DFT results

Crystal & Symmetry & Case & Method & Remark & Electron capture cross section by direct multiphonon emission at 300 K for the defect in charge state +1 [cm²] \\
\hline
monoclinic HfO2 & P21/c & interstitial H next to interstitial H, net spin 1 μB at charge +1 and 0 μB at charge 0, in a metastable form at charge 0 & DD-r2SCAN + one-dimensional multiphonon theory with HSE06 coupling & one charge is never the lowest (negative U); a lower electronic state was found; near or past the s-wave limit, so it only shows fast capture; such values missed their lab check badly, and real capture can be far faster & 1.5e-12 \\